Q: What does GGA-PBEsol give for NiPt₃SiGe₃ [Pm]?
A: The bulk modulus is 168 GPa.

Q: What does PBEsol+D3 give for P substituting for Se (PSe) (next to 3 Ga) in ordered In₀.₇₅Ga₀.₂₅Te₀.₅Se₀.₅ [P3m1] (1 out of 8) (remark: doubtful: it includes the strain energy of another functional's geometry)?
A: The substitution energy is 1.15 eV.

Q: What does GGA-PBE give for a neutral Ti vacancy (6-fold site) in BaSrTi2O6 [P4mm] (30-atom cell) (remark: doubtful: the moment doesn't fit the electron count, so bands are partly filled on this k-mesh)?
A: The net spin moment of the cell is 3.875 μB and the largest spin moment on one atom is 0.446 μB.

Q: What does PBE+D4+U give for neutral interstitial Cu (Cuᵢ) in antifluorite potassium monoxide (supercell size: 48 atoms)?
A: The net spin moment of the cell is 1 μB and the largest spin moment on one atom is 0.247 μB.

Task: estimate the PBE+D3(BJ) result for a two-dimensional (2D) nanosheet of WSeTe [P3̄m1] (thickness 1 layer) (remark: doubtful).
Answer: electron affinity 3.82 eV

Q: What does GGA-PBE give for a neutral vacant Ni site (VNi) in NiFeN [P4/mmm] (24-atom supercell, referenced to the pure elements)?
A: The defect formation energy is 0.90 eV.

Task: estimate the rev-vdW-DF2 result for P substituting for Se (PSe) (site 7 of 7) in ordered WSe₁.₇₅Te₀.₂₅ [P3m1] (1 out of 21) (remark: doubtful).
Answer: net spin moment of the cell 0.223 μB and largest spin moment on one atom 0.035 μB

Task: estimate the Stillinger-Weber (force field) result for ordered Zn₀.₅Cd₀.₅Se₀.₅S₀.₂₅Te₀.₂₅ [Pmm2].
Answer: shear modulus (Hill average) 31.53 GPa, Young's modulus (Hill average) 81.15 GPa, highest zone-centre vibration of the computed cell 416.4 cm⁻¹, energy of mixing from Cd4Se2STe and Zn4Se2STe in the Pmm2 structure 17.94 meV/atom, Poisson's ratio (Hill average) 0.287 and longitudinal speed of sound in a polycrystal 4.413 km/s

Task: estimate the DFT-LDA result for the (0001) facet of hexagonal tantalum disilicide (thickness t = 13.2 Å).
Answer: density of states within about 0.2 eV of the Fermi level 0.654 states/eV per atom

Q: What does DFT-LDA give for the (101̄0) facet of CuBa [P6₃/mmc] (thickness t = 7.8 Å)?
A: The theoretical band gap is 0.00 eV.

Q: What does GGA-PBEsol give for ordered Pb₃Cd₀.₅Hg₀.₅SeTe₃ [Imm2]?
A: The energy of formation is -0.33 eV/atom.

Q: What does GGA-PBEsol give for Zn₂MgO₃ [P3m1]?
A: The lattice constant a is 3.253 Å and the lattice constant c is 15.48 Å.